DFT results

- Sn3SiGe5C9 (P31m): DFT (PBEsol) harmonic average of the effective mass of holes over crystal directions 0.371 m0
- rhombohedral SrK2C2O6 (No. 166), lattice fixed to that of K2CaC2O6: LDA+U harmonic average of the effective mass of holes over crystal directions 2.227 m0